First-principles data

LAK on r2SCAN geometries gives a Zn atom (bonded to 4 O at 1.96 to 2.04 Å) in non-crystalline In–Ga–Zn oxide with [In]:[Ga]:[Zn] = 1:3:6 (pristine, quenched model 7) (remark: such values missed their lab check; a learned potential made the glass) a ⁶⁷Zn quadrupole coupling C_Q (eQV_zz/h) of -15.9 MHz. DFT-r2SCAN gives a Zn atom (bonded to 4 O; 2.39 Å from the defect) at interstitial H (charge -1; as H on metal; nearest metals Zn at 1.6 Å, In at 2.0 Å, Zn at 2.4 Å, Zn at 2.7 Å and Zn at 3.1 Å) in amorphous In-Zn-O with In:Zn = 1:1 (remark: such values missed their lab check; a learned potential made the glass; usually not the lowest form at this charge; includes a lasting rearrangement of the glass) a ⁶⁷Zn quadrupole coupling C_Q (eQV_zz/h) of -21.5 MHz and a η (EFG) of 0.86. DFT-r2SCAN predicts that a Zn atom (bonded to 4 O; 3.11 Å from the defect) at interstitial H (charge -1; as H on metal; nearest metals Ga at 1.6 Å, Zn at 2.2 Å, Ga at 2.5 Å, Zn at 2.9 Å and Zn at 3.0 Å) in amorphous Ga-Zn-O with Ga:Zn = 1:1 (remark: such values missed their lab check; a learned potential made the glass; usually not the lowest form at this charge) has a ⁶⁷Zn quadrupole coupling C_Q (eQV_zz/h) of 18.4 MHz and a η (EFG) of 0.55. DFT-r2SCAN gives a Zn atom (with a share of the trapped electrons; neighbours O at 2.02, 2.12 and 2.18 Å; nearest metal Ga at 2.40 Å; 1.76 Å from the defect) at an O vacancy holding one H (charge -1; as H on metal; the missing O was bonded to 2 Ga and 1 Zn; nearest metals Zn at 1.8 Å, Ga at 1.9 Å, Ga at 2.1 Å, Zn at 2.7 Å and Ga at 3.4 Å) in amorphous Ga-Zn-O with Ga:Zn = 1:2 (remark: such values missed their lab check; a learned potential made the glass; metals trap two of the electrons, and in HSE06 such forms are almost never as stable as charge +1) a ⁶⁷Zn quadrupole coupling C_Q (eQV_zz/h) of -23.4 MHz and a η (EFG) of 0.53. LAK on r2SCAN geometries gives a Zn atom (bonded to 3 O; to 4 O without the defect; 2.33 Å from the defect) at an O vacancy (charge +2; the missing O was bonded to 2 Ga and 1 Zn; nearest metals Zn at 2.3 Å, Ga at 2.9 Å, Ga at 2.9 Å, Zn at 3.0 Å and Zn at 3.2 Å) in amorphous Ga-Zn-O with Ga:Zn = 1:5 (remark: such values missed their lab check; a learned potential made the glass; includes a lasting rearrangement of the glass) a ⁶⁷Zn quadrupole coupling C_Q (eQV_zz/h) of 49.8 MHz. HSE06 on r2SCAN geometries gives a Zn atom (with a share of the trapped electrons; neighbours O at 1.92, 2.03 and 2.09 Å; nearest metal Zn at 2.58 Å; 1.6 Å from the defect) at an O vacancy (charge 0; the missing O was bonded to 3 In and 2 Zn; nearest metals Zn at 1.6 Å, In at 1.9 Å, In at 2.4 Å, Zn at 2.4 Å and In at 2.7 Å) in amorphous In-Zn oxide (In:Zn = 1:2) (remark: such values missed their lab check; a learned potential made the glass; includes a lasting rearrangement of the glass; the sign means little, as η is near 1) a ⁶⁷Zn quadrupole coupling C_Q (eQV_zz/h) of -14.3 MHz and a η (EFG) of 0.91. DFT-r2SCAN gives a Zn atom (bonded to 5 O; 3.46 Å from the defect) at interstitial H (charge -1; as a hydroxyl; nearest metals Ga at 2.4 Å, In at 2.5 Å, Ga at 2.5 Å, Zn at 2.6 Å and Zn at 2.6 Å) in non-crystalline In–Ga–Zn oxide with [In]:[Ga]:[Zn] = 5:1:6 (remark: such values missed their lab check; a learned potential made the glass; it may ionize in a larger cell; metals trap two of the electrons, and in HSE06 such forms are almost never as stable as charge +1; includes a lasting rearrangement of the glass) a ⁶⁷Zn quadrupole coupling C_Q (eQV_zz/h) of -26.0 MHz and a η (EFG) of 0.37. LAK on r2SCAN geometries predicts that a Zn atom (bonded to 5 O; to 4 O without the defect; 3.37 Å from the defect) at an O vacancy holding two H (charge 0; as two H on metals; the missing O was bonded to 3 In and 1 Ga; nearest metals Ga at 1.8 Å, In at 2.3 Å, In at 2.4 Å, In at 2.5 Å and In at 3.6 Å) in non-crystalline In–Ga–Zn oxide with [In]:[Ga]:[Zn] = 10:1:1 (remark: such values missed their lab check; a learned potential made the glass; includes a lasting rearrangement of the glass) has a ⁶⁷Zn quadrupole coupling C_Q (eQV_zz/h) of 12.8 MHz. HSE06 on r2SCAN geometries gives a Zn atom (bonded to 4 O; 3.63 Å from the defect) at interstitial H (charge -1; as H on metal; nearest metals Zn at 1.6 Å, Zn at 1.7 Å, Zn at 2.9 Å, Zn at 3.2 Å and Zn at 3.2 Å) in amorphous In-Zn-O with In:Zn = 1:5 (remark: such values missed their lab check; a learned potential made the glass; usually not the lowest form at this charge; includes a lasting rearrangement of the glass; the sign means little, as η is near 1) a ⁶⁷Zn quadrupole coupling C_Q (eQV_zz/h) of -14.0 MHz. HSE06 on r2SCAN geometries gives a Zn atom (bonded to 3 O and 1 H; to 4 O without the defect; 1.68 Å from the defect) at an O vacancy with one H 3.7 Å away (charge -1; as H on metal; the missing O was bonded to 4 Zn; the metals nearest to the vacant site are Zn at 1.3 Å, Zn at 1.7 Å, Zn at 1.7 Å, Zn at 2.8 Å and In at 3.3 Å) in amorphous In-Zn-O with In:Zn = 1:3 (remark: such values missed their lab check; a learned potential made the glass; it may ionize in a larger cell; metals trap two of the electrons, and in HSE06 such forms are almost never as stable as charge +1; includes a lasting rearrangement of the glass) a ⁶⁷Zn quadrupole coupling C_Q (eQV_zz/h) of 10.1 MHz. LAK on r2SCAN geometries predicts that a Zn atom (bonded to 4 O; 3.71 Å from the defect) at interstitial H (charge -1; as a hydroxyl; nearest metals In at 2.6 Å, In at 2.7 Å, In at 2.7 Å, In at 3.0 Å and In at 3.1 Å) in amorphous In-Zn oxide (In:Zn = 5:1) (remark: such values missed their lab check; a learned potential made the glass; it may ionize in a larger cell; metals trap two of the electrons, and in HSE06 such forms are almost never as stable as charge +1; includes a lasting rearrangement of the glass) has a ⁶⁷Zn quadrupole coupling C_Q (eQV_zz/h) of -14.6 MHz. DFT-r2SCAN gives a Zn atom (neighbours O at 1.89, 1.96, 2.00 and 2.11 Å; nearest metal Zn at 3.19 Å; 2.59 Å from the defect) at interstitial H (charge +1; as a hydroxyl; nearest metals Zn at 2.4 Å, Zn at 2.6 Å, Ga at 2.6 Å, In at 2.8 Å and Ga at 2.8 Å) in amorphous In-Ga-Zn oxide (In:Ga:Zn = 1:1:2) (remark: such values missed their lab check; a learned potential made the glass) a ⁶⁷Zn quadrupole coupling C_Q (eQV_zz/h) of 22.2 MHz and a η (EFG) of 0.75. LAK on r2SCAN geometries gives a Zn atom (bonded to 5 O at 1.92 to 2.20 Å) in non-crystalline In–Ga–Zn oxide with [In]:[Ga]:[Zn] = 2:1:3 (pristine, quenched model 6) (remark: such values missed their lab check; a learned potential made the glass; the sign means little, as η is near 1) a ⁶⁷Zn quadrupole coupling C_Q (eQV_zz/h) of 27.7 MHz. HSE06 on r2SCAN geometries gives a Zn atom (bonded to 4 O; 3.05 Å from the defect) at an O vacancy with one H 2.9 Å away (charge -1; as H on metal; the missing O was bonded to 3 Ga; the metals nearest to the vacant site are Ga at 1.6 Å, Ga at 1.6 Å, Ga at 2.1 Å, Ga at 3.4 Å and Ga at 3.4 Å) in amorphous Ga-Zn-O with Ga:Zn = 5:1 (remark: such values missed their lab check; a learned potential made the glass; metals trap two of the electrons) a ⁶⁷Zn quadrupole coupling C_Q (eQV_zz/h) of 16.9 MHz. DFT-r2SCAN gives a Zn atom (bonded to 3 O; to 4 O without the defect; 1.73 Å from the defect) at an O vacancy with one H 3.5 Å away (charge -1; as H on metal; the missing O was bonded to 2 In and 1 Zn; the metals nearest to the vacant site are In at 1.6 Å, Zn at 1.7 Å, Zn at 1.8 Å, In at 3.6 Å and Zn at 4.0 Å) in non-crystalline In–Ga–Zn oxide with [In]:[Ga]:[Zn] = 2:1:2 (remark: such values missed their lab check; a learned potential made the glass; metals trap two of the electrons, and in HSE06 such forms are almost never as stable as charge +1) a ⁶⁷Zn quadrupole coupling C_Q (eQV_zz/h) of -19.7 MHz and a η (EFG) of 0.64. r2SCAN with semicore states predicts that a Zn atom (bonded to 4 O at 1.90 to 1.99 Å) in amorphous In-Zn-O with In:Zn = 2:1 (pristine, quenched model 7) (remark: such values missed their lab check; a learned potential made the glass) has a ⁶⁷Zn quadrupole coupling C_Q (eQV_zz/h) of 19.7 MHz.